Simulation summary

Within DFT-PBE, rhombohedral zinc silicon phosphide (ZnSiP2) (R3m) is found to have a D(E) averaged from about 0.4 eV below to about 0.4 eV above EF of 0.150 states/eV per atom.